Computed values

Task: estimate the B3LYP-D4/C-PCM with no outer waters result for the [Cr(NH$_3$)(H$_2$O)$_5$]²⁺ complex in water (octahedral, S = 2).
Answer: bond length from Cr to ammonia 2.117 Å, shortest bond length from Cr to water 2.103 Å and longest bond length from Cr to water 2.434 Å